DFT results

Q: What does r²SCAN give for monoclinic scandium tantalum tin carbide (Sc₂Ta₄Sn₃C₃) [C2/c, monoclinic]?
A: The EFG V_zz (Sc) is -0.96 ×10²¹ V/m², the Sc quadrupolar asymmetry parameter η_Q is 0.87, the Sc quadrupolar coupling constant C_Q (absolute value) is 5.09 MHz and the highest Sc NQR frequency is 1.00 MHz.

Q: What does r²SCAN give for monoclinic barium copper nitride (Ba₆Cu₂N) [P2₁/c, monoclinic]?
A: The EFG V_zz (Cu) is 3.70 ×10²¹ V/m², the Cu quadrupolar asymmetry parameter η_Q is 0.34, the Cu quadrupolar coupling constant C_Q (absolute value) is 19.7 MHz, the highest Cu NQR frequency is 10.0 MHz, the EFG V_zz (N) is -0.54 ×10²¹ V/m² and the N quadrupolar asymmetry parameter η_Q is 0.68.